clean Cu(100) compared with amorphous SiO$_{2}$ with an OH density of 4.1 nm⁻², initial uptake of HfCl4 after the inhibitor aniline (100 Pa; a layer with a one-molecule gap in each cell wherever it stays), precursor partial pressure 10 Pa; transition-state theory on r2SCAN+rVV10 (no better than guessing on published processes) (remark: this method missed its lab check on sticking probabilities; first steps on ideal surfaces, not a film's selectivity; one patch of a glass that a learned potential made; the limits are for a further step that takes 1 s or no time; the slab has a lower form; this approach missed its lab check on selectivity; uptake on Cu(100) may be too high); lower bound on the orders of magnitude by which uptake is faster on Cu(100) than on SiO$_{2}$ at 350 °C -6.7; upper limit of the common logarithm of the uptake rate on Cu(100) divided by that on SiO$_{2}$, 350 °C 0.0